{"formula": "Zn4Mg4S7Se", "sg": "P3m1, trigonal", "xc": "TASK", "directional harmonic mean hole mass ⟨1/m_h*⟩⁻¹ [m_0]": 0.783}